Simulation summary

Ge1 Pd2 [P4/nmm, #129] | PET-OMat-S (machine-learned potential) | mean atomic volume 15.9 A^3/atom
LaAlIn2O6 [R-3] | LDA | mean atomic volume 13.4 A^3/atom
Ir1 Sc2 Sn1 [P4/mmm, #123] | SevenNet-0 (machine-learned potential) | mean atomic volume 20.3 A^3/atom
Hf1 O8 Sn3 [Pm, #6] | MACE-MPA-0 (machine-learned potential) | mean atomic volume 14.1 A^3/atom